Crystal & System & Method & Remark & Result \\
\hline
Si–N bond rupture upon H2SO4 attack on the silicon nitride model compound Si(NH2)2F-NHSiH3 in aqueous media & reactants plus 3 explicit H2O, preformed etchant complex conc. 1 M, associative mechanism, alt. to lowest path found & r2SCAN-D4/SMD//B3LYP-D4 & this method missed its lab check; ωB97M-V's Si-N barriers are far below those from measured etch rates & free energy of activation ΔG_act (25 °C, max. rise from reactants or any prior minimum) 39.4 kJ/mol \\
the gas-phase reaction TiCp(NEtMe)3 → TiCp(NEtMe)2 + NEtMe & - & ωB97M-V//PBE0-D3(BJ) & not checked against measurements & BDE_298 259.5 kJ/mol; ΔG_rxn at 298 K and 1 bar 193 kJ/mol; ΔG_rxn at 500 K and 1 bar 148 kJ/mol; ΔG_rxn at 700 K and 1 bar 105 kJ/mol \\
F2/Rh(111), clean surface & coverage 1.01 per nm², reacted: split into 2 × F (on Rh), 1 F-F bond opened & vdW-DF2 & - & shortest bond length between an F atom of the adsorbate and an Rh atom of the surface 2.26 angstrom \\
Si–N bond cleavage in Si(NH2)3-NHSi(NH2)3 (silicon nitride cluster model) via acid hydrolysis with aqueous H3O⁺ & 3 extra explicit H2O, [etchant] = 1 M, associative pathway & PBE0-D3(BJ)/SMD//B3LYP-D4 & this method missed its lab check; in ωB97M-V/SMD it lies below a neighboring minimum, so is no barrier from that side & Gibbs free energy change from the isolated reactants to the second transition state (hydrogen transfer) at 25 °C -49.2 kJ/mol; Gibbs free energy of the fourth transition state (2 H transfers) relative to the separated reactants at 25 °C -45.2 kJ/mol; relative Gibbs energy of TS5 (H transfer, 25 °C, separated reactants = 0) -41.3 kJ/mol \\